Calculated properties

We ran r²SCAN on monoclinic LaSbO3 in P21/c and found that its density is 5.51 g/cm³, its energy above competing phases is 40 meV/atom and its cohesive energy is 5.61 eV/atom.

We ran r²SCAN on tetragonal TiMo2Sn in P42/mmc and found that its density is 8.89 g/cm³, its cohesive energy is 4.95 eV/atom and its states at Fermi level is 0.525 per eV per atom.

When rhombohedral La2CH in R-3m is calculated with r²SCAN, the density is 6.04 g/cm³, the energy above competing phases is 27 meV/atom and the states at Fermi level is 0.47 per eV per atom.

We ran r²SCAN on monoclinic Ga3AsS3 in Pc and found that its density is 4.00 g/cm³, its energy above competing phases is 7 meV/atom and its cohesive energy is 3.60 eV/atom.

When CaAuZnP2 in P3m1 is calculated with PBEsol, the density is 6.34 g/cm³ and the states at Fermi level is 0.32 per eV per atom.

When tetragonal LiThH4 in P4/mmm is calculated with r²SCAN, the density is 5.69 g/cm³, the energy above competing phases is 130 meV/atom, the cohesive energy is 3.21 eV/atom and the states at Fermi level is 0.25 per eV per atom.

When cubic ScPdCu4 in F-43m is calculated with r²SCAN, the density is 8.37 g/cm³, the energy above competing phases is -28 meV/atom, the cohesive energy is 4.30 eV/atom and the states at Fermi level is 0.70 per eV per atom.

When monoclinic Li3CaTaO5 in Cm is calculated with r²SCAN, the density is 4.84 g/cm³ and the cohesive energy is 5.68 eV/atom.

When triclinic calcium triphosphide in P-1 is calculated with r²SCAN+rVV10, the density is 2.76 g/cm³, the energy above competing phases is -34 meV/atom, the cohesive energy is 3.98 eV/atom and the states at Fermi level is 0.01 per eV per atom.

We ran r²SCAN+rVV10 on rhombohedral K4MgSb2 in R-3m and found that its density is 2.25 g/cm³, its energy above competing phases is 103 meV/atom and its cohesive energy is 2.12 eV/atom.

When tetragonal LaReRuSi2 in I-4m2 is calculated with r²SCAN, the density is 8.79 g/cm³, the energy above competing phases is 93 meV/atom, the cohesive energy is 6.09 eV/atom and the states at Fermi level is 0.58 per eV per atom.

When rhombohedral AgNbCl6 in R3 is calculated with r²SCAN+rVV10, the density is 3.43 g/cm³, the energy above competing phases is 12 meV/atom and the cohesive energy is 3.57 eV/atom.

When beta-tricopper antimonide is calculated with r²SCAN, the density is 8.84 g/cm³, the energy above competing phases is 210 meV/atom, the cohesive energy is 3.35 eV/atom and the states at Fermi level is 0.26 per eV per atom.

We ran r²SCAN+rVV10 on monoclinic Sr3O2I2 in C2/m and found that its density is 4.67 g/cm³, its energy above competing phases is 48 meV/atom and its cohesive energy is 4.62 eV/atom.

We ran r²SCAN+rVV10 on hexagonal ordered TlI0.5Br0.5 in P63/mmc and found that its density is 6.55 g/cm³ and its cohesive energy is 2.70 eV/atom.

We ran r²SCAN on cubic terbium trihydride and found that its density is 7.77 g/cm³, its energy above competing phases is 78 meV/atom and its states at Fermi level is 0.06 per eV per atom. As measured, TbH3 (hexagonal, P-3c1) has a density of 6.81 g/cm³.

We ran r²SCAN on monoclinic potassium tetratungstate in C2 and found that its density is 5.78 g/cm³, its energy above competing phases is 14 meV/atom and its cohesive energy is 6.07 eV/atom.

When rhombohedral Ti3Tc2C4 in R-3m is calculated with r²SCAN, the density is 6.71 g/cm³, the cohesive energy is 6.93 eV/atom and the states at Fermi level is 0.294 per eV per atom.

We ran r²SCAN+rVV10 on trigonal Ba2LaSb2 in P-3m1 and found that its density is 4.51 g/cm³, its energy above competing phases is 162 meV/atom and its cohesive energy is 4.01 eV/atom.

We ran r²SCAN on TmNiSn in Pnma and found that its density is 9.85 g/cm³, its energy above competing phases is -45 meV/atom and its states at Fermi level is 0.48 per eV per atom.

We ran r²SCAN+rVV10 on cubic TlNdS2 in Fd-3m and found that its density is 6.24 g/cm³ and its energy above competing phases is 25 meV/atom.

We ran r²SCAN+rVV10 on cubic Cs2KSbCl6 in Fm-3m and found that its density is 3.10 g/cm³, its energy above competing phases is 25 meV/atom and its cohesive energy is 3.18 eV/atom.

We ran r²SCAN+rVV10 on cubic TlInCl2 in Fm-3m and found that its density is 5.98 g/cm³, its energy above competing phases is 50 meV/atom and its cohesive energy is 2.99 eV/atom.

We ran r²SCAN+rVV10 on rhombohedral LuAuS2 in R-3m and found that its density is 7.36 g/cm³, its energy above competing phases is 54 meV/atom and its cohesive energy is 5.06 eV/atom.